crystal	symmetry	case	theory	remark	result
Sc3GaAl4N8	Cm	Ti substituting for Sc (site 1 of 3), 1 in 6	vdW-DF-cx	doubtful: it includes the strain energy of another functional's geometry	ΔE_sub 1.40 eV
Pb2SnSe2Te	P3m1	Bi substitutional on Sn, sublattice concentration 1/4	HSE06 hybrid DFT	-	ΔE_sub 0.77 eV
Y3PtIn5	P31m	Hg substitutional on In (9-fold site), sublattice concentration 1/15	DFT (PBEsol)	-	N(E) within ~0.4 eV of E_F 0.349 states/eV per atom
TiRhPtPd	P-1	-	r²SCAN+SOC	-	N(E) within ~0.4 eV of E_F 0.616 states/eV per atom
Ba4Au3	C2/m	-	MS-PBEl	-	N(E) within ~0.4 eV of E_F 0.704 states/eV per atom
Sc2HfRu3(101) slab	P4/mmm	12.1 Å thick film	HSE06 hybrid DFT	doubtful: it includes the strain energy of another functional's geometry	surface energy γ 2.47 J m⁻²
ZrCd3	Pm-3m	(111) surface, 12.5 Å film	HSE03	-	theoretical band gap E_g 0.00 eV
Ba4AgP	P2/m	-	HSE06 hybrid DFT	-	theoretical band gap E_g 0.00 eV
Bi	P63/mmc	neutral Bi interstitial, 32-atom cell, from the pure elements	HSE06 hybrid DFT	doubtful: it includes the strain energy of another functional's geometry	E_f 0.74 eV
W6Ni7(10-11) slab	R-3m	8.0 Å thick film	r²SCAN+rVV10	-	WF 4.68 eV
Nb6CuAs2	P-62m	-	MACE-MPA-0 (machine-learned potential)	doubtful: the cell is unstable against strain in DFT	C44 66.47 GPa; Voigt-Reuss-Hill Poisson ratio ν_VRH 0.364; polycrystalline longitudinal sound velocity 5.329 km s⁻¹; v_t (polycrystal) 2.466 km s⁻¹; Θ_D (elastic) 324.8 K
La2Ni4InGa3	P-4m2	neutral Ga-on-La antisite, 30-atom cell	rev-vdW-DF2	-	N(E) within ~0.4 eV of E_F 0.708 states/eV per atom
HfAuAg	P4/nmm	-	r2SCAN meta-GGA	-	theoretical band gap E_g 0.00 eV
KHgTlTe	F-43m	-	DFT (PBEsol)	-	electron effective mass 0.29 m0
CdHg2S3	Cm	neutral Hg-on-Cd antisite, 30-atom cell	r2SCAN meta-GGA	-	theoretical largest energy gap near the Fermi level 0.267 eV; theoretical highest occupied to lowest unoccupied eigenvalue gap 0.267 eV
RbKAuSb	Amm2	Te substitutional on Sb (10-fold site), sublattice concentration 1/8	r2SCAN meta-GGA	doubtful	lattice parameter a 6.746 Å; lattice parameter c 7.991 Å; ⟨d⟩ from the doped site to its 2 NNs 2.963 Å; atomic volume change ΔΩ/Ω_0 -0.042 %
Nb3B4(100) slab	Immm	7.8 Å thick film	DFT-LDA	-	N(E) within ~0.2 eV of E_F 0.314 states/eV per atom
V2AlC MAX phase	-	Cu substitutional on Al, 25% Cu substitution	SG4	-	N(E) within ~0.4 eV of E_F 0.581 states/eV per atom
U2SbN2	P-3m1	-	HSE06 hybrid DFT	doubtful: it includes the strain energy of another functional's geometry	formation energy per atom -1.42 eV per atom
VSn2	-	(0001)-oriented film, thickness of about 7 Å, with substitution of the outermost Sn by Pb	WC	-	largest local spin magnetic moment μ_spin 2.868 Bohr magnetons
Cs2Rb2AgAuP2	C2	-	BLYP	-	V/N 36.3 Å³/atom
RuRhNi2Al4	P4/mmm	Ag substituting for Ru, 1 in 4	HSE06 hybrid DFT	-	N(E) within ~0.4 eV of E_F 0.324 states/eV per atom
Ba2YbReO6	Fm-3m	neutral Yb vacancy, 40-atom cell, from the pure elements	mBEEF	doubtful: it includes the strain energy of another functional's geometry	E_f 5.06 eV
Sr6InAl(100) slab	I4/mmm	8.6 Å thick film	DFT-LDA	-	N(E) within ~0.2 eV of E_F 0.934 states/eV per atom
WPd4(10-11) slab	R-3m	7.1 Å thick film	r2SCAN meta-GGA	-	theoretical band gap E_g 0.00 eV
Hf3Sn2S2Se8	P-3m1	Pb substitutional on Sn, sublattice concentration 1/6	HSE06+D3(BJ)	doubtful: it includes the strain energy of another functional's geometry	ΔE_sub 1.40 eV
CaAuBiSe3(010) slab	P2_1/m	4.0 Å thick film	HLE17	-	IP 6.43 eV
ZrReS4	C2/m	-	r²SCAN+rVV10	-	average spacing between adjacent layers 6.031 Å
TaNb2Mo2Si10(001) slab	Fmmm	11.4 Å thick film	r2SCAN meta-GGA	-	theoretical band gap E_g 0.00 eV
RaIrPtSe5O	P1	-	r2SCAN meta-GGA	-	N(E) within ~0.4 eV of E_F 0.607 states/eV per atom
MgScAlO4	Imma	neutral F interstitial, 28 atoms/cell	r2SCAN meta-GGA	-	total spin moment per cell 1 Bohr magnetons; largest local spin magnetic moment μ_spin 0.442 Bohr magnetons
TaCr2	Fd-3m	Ir substituting for Cr, 1 in 16	r²SCAN-L	doubtful: it includes the strain energy of another functional's geometry	ΔE_sub -0.60 eV